Simulation summary

Compound  Space group  System  Method  Remark  Result
single gas-phase pair of neutral He and Ar atoms  -  most stable electronic state found, E = 0 for the dissociated atoms  scalar-relativistic Hartree-Fock  the same calculation in r2SCAN missed its lab check on noble gases' repulsion below 80 eV  interaction potential at an internuclear distance of 0.25 Å 625.3 eV; interaction potential at an internuclear distance of 0.3 Å 442.7 eV; interaction potential at an internuclear distance of 0.35 Å 319.6 eV; interaction potential at an internuclear distance of 0.4 Å 233.8 eV; interaction potential at an internuclear distance of 0.45 Å 173.4 eV; interaction potential at an internuclear distance of 0.5 Å 130.5 eV
low-density amorphous structure of InGaZnO4 at 4.75 grams per cubic centimetre  -  In atom (bonded to 5 O; 2.99 Å from the defect) at interstitial H (charge -1; as H on metal; nearest metals In at 1.7 Å, In at 3.0 Å, Ga at 3.2 Å, In at 3.3 Å and Zn at 3.6 Å)  r2SCAN  such values missed their lab check, which had only other elements; a learned potential made the glass; usually not the lowest form at this charge  ¹¹⁵In nuclear quadrupole coupling constant (C_Q) -295 MHz; asymmetry ηQ of the quadrupole coupling tensor 0.55
the gas-phase dissociation TiMeCl3⁺ → TiCl3 + CH3⁺  -  -  ωB97M-V//ωB97X-D3(BJ)  not checked against measurements  dissociation energy D_0 1.88 eV
monoclinic zirconia  P21/c  Cl-vacancy pair (Cl(O)–V(O)), charge -2, spin 1/2, on the O site with 4 Zr at a mean 2.21 Å and the O site with 3 Zr at a mean 2.09 Å, about C1 symmetry, nucleus: Zr with 7 O at 2.06 to 2.25 Å, 3.44 Å from the atom with the most spin  r2SCAN on HSE06 geometries  -  spin density integrated over the atom's Voronoi cell 0.012 electrons
diamond cubic silicon  Fd-3m  Cd in an interstitial position, charge +1, spin 1/2, about Td symmetry, nucleus: Si with 4 Si at 2.34 to 2.47 Å and 1 Cd at 2.54 Å, 2.54 Å from the atom with the most spin, mean of 4 alike  PBEsol on HSE06 geometries  this charge is never the stable one; probably depends on the cell's size  spin density integrated over the atom's Voronoi cell 0.024 electrons
gas-phase reaction e + HfF2(NH3) → NH3⁺ + HfF2 + 2e  -  -  CCSD(T)//ωB97X-D3(BJ)  not checked against measurements; the spin-orbit correction may lower a closed shell slightly too much  0 K thermochemical threshold energy 10.99 eV
gas-phase dissociation Ta(NEt2)2⁻ → Ta(NEt2) + NEt2⁻  -  -  ωB97M-V//ωB97X-D3(BJ)  not checked against measurements; a ground state's spin is unsure  dissociation energy D_0 3.36 eV
Cu(acac) adsorbed on Al-terminated θ-CuAl2(001)  -  acac: acetylacetonate  r2SCAN+rVV10//rev-vdW-DF2  the same calculation in rev-vdW-DF2 missed its lab check; the surface itself rearranges  formation energy w.r.t. Cu(s) + CH4(g) + H2O(g) + H2(g) 3.87 eV
Cp(ads) → cyclo[CCHCHCHCH](ads) + H(ads) on the Si-terminated (10-12) surface of NbSi2  -  -  r2SCAN+rVV10//rev-vdW-DF2  not checked against measurements; the surface itself rearranges  ΔE of reaction with adsorbates at infinite separation -0.63 eV
HfCl4 adsorption on GaAs(110) bearing Ga–OH and As–H terminations, one per top atom  -  molecular adsorption, coverage 0.74 nm⁻²  r2SCAN+rVV10 in VASP  not checked against measurements; the surface is metastable, as it has a lower form; at best metastable, as a reacted form is lower in r2SCAN+rVV10  adsorption energy E_ads (negative = exothermic) -1.79 eV
β-silicon nitride  -  substitutional Y on the Si site, lowest-energy configuration for each charge state  HSE06  the supercell may bias an open shell's anisotropy; not checked against measurements  thermodynamic transition level ε(+1/0) relative to the valence band maximum at a hydrostatic volumetric strain of -1.5% 0.623 eV; thermodynamic transition level ε(+1/0) relative to the valence band maximum at a hydrostatic volumetric strain of +1.5% 0.182 eV; CTL (+1/0) referenced to the valence band edge, +2% in-plane biaxial strain on (001) 0.269 eV; (+1/0) charge transition level above the VBM at -1% strain under uniaxial stress along [100], most favorable defect orientation 0.521 eV; (+1/0) charge transition level above the VBM at +1% strain under uniaxial stress along [100], most favorable defect orientation 0.439 eV
wurtzite BaO  -  no external stress  r2SCAN+rVV10  not checked against measurements; the wurtzite cell's phonons weren't tested  energy relative to the rock-salt phase 135.4 meV per formula unit
Sn-alloyed anatase TiO2 with 1 Sn on the Ti sublattice per 8 formula units  -  biaxially strained (001) film, ε = +2%, space group P2  PBEsol  not checked against measurements  calculated band-gap energy 2.03 eV
α-cristobalite SiO2(101) with 4.9 single silanols per nm²  -  band of the symmetric Si-O stretch of O bonded to two Si (mixed with the motion of the slab's own bonds; skeletal bend at Si bonded to C and three O; one mode per cell) at the reacting site after the step O-H* + SiPh(OMe)3 → O-SiPh(OMe)2* + MeOH, 1.6 nm² cell  PBEsol  the product may have lower forms  average bond length for the stretching mode 1.622 Å
elementary step CCN* → CN* + C* on Al3Sc(111) with mixed Al/Sc termination  -  -  harmonic transition-state theory on RPBE//rev-vdW-DF2  -  lg(k_fwd/s⁻¹) at 200 °C -4.5; lg(k_fwd/s⁻¹) at 300 °C -1.4; lg(k_fwd/s⁻¹) at 400 °C 0.8
Br atom transfer from adsorbed Al(CH3)2Br to the Al-terminated Al3Ta(110) surface, leaving Al(CH3)2*  -  -  RPBE//rev-vdW-DF2  this method puts whole depositions too far uphill  ΔE of reaction with adsorbates at infinite separation 0.23 eV
the gas-phase dissociative ionization e⁻ + ZnMe(OSiMe3) → ZnMe⁺ + OSiMe3 + 2 e⁻  -  -  r2SCAN-D4//ωB97X-D3(BJ)  not checked against measurements  0 K thermochemical threshold energy 11.87 eV
zinc-blende Si0.5Ge0.5  F-43m  substitutional Pd on the Si site, ordered alloy, lowest-energy configuration for each charge state  HSE06  the same atoms are lower as another defect; the spin is unsure; not checked against measurements  trap level Et − Ev (0/-1) 0.74 eV; pressure coefficient of the (0/-1) charge transition level with respect to the valence band edge 3 meV/GPa; pressure coefficient of the energy separation from the (0/-1) level up to the CBM -20 meV/GPa
an extra Mg atom in organosilicate glass (SiCOH) with two methyl groups to three Si  -  charge 0, mean over cells' lowest sites  r2SCAN  this method missed its lab check; the glass is a bond-switching model  d_min(Mg–X), X = any neighbouring atom 1.79 Å
amorphous oxide of In and Ga in the atomic ratio 2:1  -  Ga atom (neighbours O at 1.84, 1.85, 1.85 and 1.95 Å; nearest metal In at 3.13 Å), defect-free quenched configuration #2  HSE06 ΔSCF on r2SCAN geometries  not checked against measurements; a learned potential made the glass  Ga 2p chemical shift in binding energy, referenced to the average of all Ga sites in the defect-free film 0.06 eV
BN  F-43m  interstitial Ni, neutral  r2SCAN + T-matrix and Boltzmann transport  this method missed its lab check; rough, as a distortion around the defect is nearly unstable  critical defect concentration for a 10% drop in κL at 300 K 1.7e+18 per cm³; critical defect concentration for a 50% drop in κL at 300 K 2.3e+19 per cm³
the reaction IrF6* + B* → IrF5* + BF* on Ir(111)  -  -  r2SCAN+rVV10//rev-vdW-DF2  the same calculation in rev-vdW-DF2 missed its lab check; the saddle is only one stage's, and another may be higher; DFT didn't follow the whole path  transition-state energy relative to the separately adsorbed reactants 0.55 eV
first intermediate in the aqueous cleavage of the Si-N bond of Si(NH2)2-NH in the ring Si(NH2)2NH(SiH2NH)2 (a cluster model of silicon nitride) by acid hydrolysis with H3O⁺  -  3 further explicit waters, etchant at 1 mol/L, associative path; at this point: adduct  B3LYP-D4/C-PCM  -  internuclear distance of the scissile Si–N bond to the leaving group 1.760 Å; Si–O distance to the incoming group 1.907 Å; angle subtended at the central atom by the added group and the leaving group 88 degrees
amorphous TiO2 with 4.1 OH per nm²  -  reaction O-H* + hexyne → O-(hexyne·H)* (hexyne = 3-hexyne), 1.46 nm² cell  rev-vdW-DF2//r2SCAN+rVV10  r2SCAN+rVV10 missed its lab check on barriers; one patch of a glass that a learned potential made; the saddle may be that of another motion  energy barrier with respect to the adsorbed state 0.95 eV; ETS − E(separated reactants) 0.11 eV